Computed values

Ti3V3Al2C4 (P-3m1, #164) was studied in DFT (PBE), where its E_form equals -0.70 eV per atom.
Rb2CdFeF6 (P4/mmm, #123) was studied in PBE+U, where its E_form equals -2.75 eV per atom.
Hf3Zr2B4N (R3m, #160) was studied in vdW-DF (remark: doubtful: it includes the strain energy of another functional's geometry), where its E_form equals -0.78 eV per atom.
Hg2ZnS3 (I-4m2, #119) was studied in DFT (PBEsol), where its E_form equals -0.37 eV per atom.
Co8GeSi3 (Pm) was studied in r2SCAN meta-GGA (remark: doubtful: it includes the strain energy of another functional's geometry), where its E_form equals -0.24 eV per atom.
HfSnSi2O8 (I-4m2, #119) was studied in DFT (PBEsol) (remark: doubtful: it includes the strain energy of another functional's geometry), where its E_form equals -2.76 eV per atom.
Co2Pd (I4/mcm, #140) was studied in DFT-LDA (remark: doubtful: it includes the strain energy of another functional's geometry), where its E_form equals 0.53 eV per atom.
spinel CdAl2S4 was studied in PBEsol+D3(BJ) (remark: doubtful: it includes the strain energy of another functional's geometry), where its E_form equals -1.09 eV per atom.